{"compound": "Ba3Pd2Cu2", "space_group": "C2/m, no. 12", "system": "(0 1 0) surface plane, 10.9 Å film", "method": "r2SCAN+SOC", "work function [eV]": 2.51}
{"compound": "BaAuGa2", "system": "(001) film, about 14 Å thick (on the ordered crystal's own axes)", "method": "r²SCAN", "work function [eV]": 3.32}
{"compound": "ScNiAl2", "system": "(001)-oriented film, about 13 Å thick, with Sn for the outermost Al", "method": "r²SCAN", "work function [eV]": 4.60}
{"compound": "WRh5", "space_group": "Amm2, no. 38", "system": "(0 1 0) surface plane, 6.8 Å film", "method": "r²SCAN", "work function [eV]": 4.44}
{"compound": "CaLa2Ir", "system": "(11-20)-oriented film, about 8 Å thick (on the ordered crystal's own axes), with Ba for the outermost Ca", "method": "HSE06", "work function [eV]": 2.62}
{"compound": "In6Ga2Bi", "space_group": "C2/m, no. 12", "system": "(1 1 0) surface plane, 8.5 Å film", "method": "vdW-DF3-opt1", "work function [eV]": 3.94}
{"compound": "MnFe3Co", "space_group": "Imm2, no. 44", "system": "(1 1 0) surface plane, 6.0 Å film", "method": "mBEEF", "remark": "doubtful", "work function [eV]": 4.87}
{"compound": "Ag5SnSe6", "space_group": "C2/m, no. 12", "system": "(0 1 0) surface plane, 5.8 Å film", "method": "HSE06", "work function [eV]": 5.09}